DFT results

* CaPb3Te4 [Pm-3m]: PBEsol, at 300 K with vibrations atomic volume at 300 K with phonon contributions (PBEsol) 33.54 A^3/atom
* MoO2 [I4/m]: DFT (r2SCAN) width of the hyperbolic energy window 0.53 eV, C* (CIE L*C*h) 17, color coordinate L* 57, a* 0.00, b* -17, total solar absorptance of a smooth, flat surface 64 %
* In3Cu3Se4Br4 [P-4, #81]: r2SCAN+rVV10 CBM effective mass 0.16 m₀
* AsP [P3m1, #156]: r2SCANh magnetic moment per atom 0.0 μ_B/atom
* ZrY2O5 [P-1, #2]: DFT (LDA) magnetic moment per atom 0.0 μ_B/atom
* Te7O12F4 [P1, #1]: r2SCAN+rVV10 cell volume per atom 15 A^3/atom
* Ti4Pd3Si4 [Pm]: DFT (r2SCAN) rms electron velocity at the Fermi level 1.59 10⁵ m/s
* NaPo6Te2 [R-3, #148]: DFT (r2SCAN) width of the hyperbolic energy window 0.00 eV, C* (CIE L*C*h) 2, color coordinate L* 90, a* 0.00, b* 2, minimum principal-axis plasma energy ħω_p,min 3.68 eV